Simulation summary

Calculations on *BHCl2 → *BCl2 + *H over Mo(110) with RPBE//rev-vdW-DF2 (remark: not checked against measurements) yield a reaction energy (each species adsorbed separately) of 0.14 eV. Calculations on the reaction CH2C* → CHC* + H* on Ru(0001) with rev-vdW-DF2 (remark: not checked against measurements) yield a reaction energy (each species adsorbed separately) of -0.10 eV.